DFT results

rev-vdW-DF2 run on CH2C(C)CH adsorbed on η2-CuAl(001) terminated by Al and Cu (axes b < c < a) (remark: this method missed its lab check) finished: E_form using CH4 gas and H2 gas as references = 5.63 eV
r²SCAN+rVV10//rev-vdW-DF2 run on RuH(PF3) adsorbed on Ru/Si-terminated CsCl-type RuSi(110) precovered with 12.3 Si per nm², 0.97 nm² cell (remark: the same calculation in rev-vdW-DF2 missed its lab check on clean surfaces; the surface itself rearranges) finished: formation energy ΔEf with respect to solid ruthenium and gaseous HF, PH3 and H2 = -3.96 eV, ΔΔE_ads vs. clean surface (positive = weaker binding) = -1.58 eV
RPBE//rev-vdW-DF2 run on cyclo-C(CH2CH3)(O)CHCHCHCH adsorption structure on Ir(100) (remark: the same calculation in rev-vdW-DF2 missed its lab check) finished: E_form (ref. CH4(g), H2O(g), H2(g)) = 7.80 eV
rev-vdW-DF2 run on adsorbed BH2 on Mo(321) with preadsorbed N(CH3)2 at 3.6 per nm², 1.11 nm² surface supercell (remark: this method missed its lab check on clean surfaces; the layer rearranges into a higher form than its reference, and a lower one may exist) finished: E_form using BH3 gas and H2 gas as references = -2.39 eV, ΔΔE_ads vs. clean surface (positive = weaker binding) = 0.36 eV
r²SCAN+rVV10//rev-vdW-DF2 run on SiH2CH3* on NiSi(010) (Ni/Si termination, cell with b < a < c) (remark: the same calculation in rev-vdW-DF2 missed its lab check; a bond is so stretched that an adsorbate may be little more than its pieces; some starts fell apart, so it may be short-lived) finished: E_form (ref. CH4(g), SiH4(g), H2(g)) = -1.17 eV
HSE06 run on interstitial H near the interface of Al2O3 on Al0.25Ga0.75N(0001), 4.8 Å into the amorphous Al2O3 from interface 1, the Ga face, (0001), of Al0.25Ga0.75N against Al2O3, bonded to 1 O at charge +1, bonded to 1 Al at charge -1, Fermi level at the VBM of Al0.25Ga0.75N, against H2 molecules (remark: one site in one model; the H stays a proton, with its electrons on the stack's own atoms; not checked against measurements) finished: E_f (q = 0) = 1.95 eV
HISS run on a Si vacancy near the interface of SiO2 on Si0.75Ge0.25(001) strained to Si, 2.2 Å into the Si0.75Ge0.25 from interface 1, at a site bonded to 1 Ge + 3 Si, Fermi level at the VBM of Si0.75Ge0.25, against Si (remark: one site in one model; not checked against measurements) finished: E_f (q = -2) = 4.58 eV
HSE06 run on near-interfacial P atom occupying one C site in a stack of SiO2 on the polar planes of 4H-SiC, 1.2 Å into the 4H-SiC from interface 1, the Si face, (0001), of 4H-SiC against SiO2, at a site bonded to 4 Si, Fermi level at the VBM of 4H-SiC, against black P and graphite (remark: one site in one model; not checked against measurements) finished: E_f (q = +1) = -0.48 eV